Formula & Symmetry & Functional & RPBE E_ad(CO) [eV] \\
\hline
BaNiGe(001) surface & Pnma & RPBE & -0.46 \\
Pd2CuAg5(114) surface & I4mm & RPBE & -1.04 \\